First-principles data

Mg3CdZn4Se8 (space group P3m1, trigonal) was studied in revPBE+D3(BJ) (remark: doubtful: it includes the strain energy of another functional's geometry), where its formation energy equals -0.78 eV atom⁻¹.

Within GGA-PBE, Si-site Bi (Bi_{Si}) (site 1 of 4) in Hf2ZrTiSi4 (space group Pm, monoclinic) (1/16 substitution) is found to have a unit cell dimension a of 5.265 Å, a lattice constant b of 3.802 Å, a lattice constant c of 6.904 Å, a doped-site bond distance d_avg, averaged over the 9 nearest neighbours of 2.845 Å and a relative change in volume per atom of 2.877 %.

The (11-20) face of La2WO6 (space group R-3, rhombohedral) (12.8 Å thick film) was studied in GGA-PBE, where its ionization potential (IP) equals 5.80 eV.

Within SCAN, pyrite-type silicon diphosphide is found to have an electronic DOS in a window of about ±0.4 eV centered on the Fermi energy of 0.097 states/eV per atom.

Within PET-OMAD-S (machine-learned potential), Cs2SnBr2ClI3 (space group Fmm2, orthorhombic) is found to have a maximum zone-centre vibrational frequency of the computational cell of 259.8 cm^-1 and a mixing enthalpy with respect to Fmm2 Cs2SnCl3I3 and Fmm2 Cs2SnBr3I3 of 0.406 meV/atom.

FeIrAl2 (space group Fm-3m, cubic) was studied in vdW-DF-cx, where its net spin moment equals 0.05 μB/atom.

Within PBE+D3(BJ), Ta substituting for Nb (3-fold site) in Nb2O3Se (space group P3m1) (under -3% of biaxial strain in the (0001) plane (on the ordered crystal's own axes), 12.5% Ta) (remark: doubtful: the cells may differ in a second way, such as a distortion that only some of them made, so their differences needn't come from the stated change) is found to have a lattice constant c of 10.61 Å, a doped-site bond distance d_avg, averaged over the 3 nearest neighbours of 1.920 Å and a relative change in volume per atom of 0.197 %.

The (110) face of rocksalt scandium nitride (space group Fm-3m, cubic) (9.5 Å thick film) was studied in LDA (remark: doubtful: it includes the strain energy of another functional's geometry), where its surface energy per unit area equals 3.18 J/m².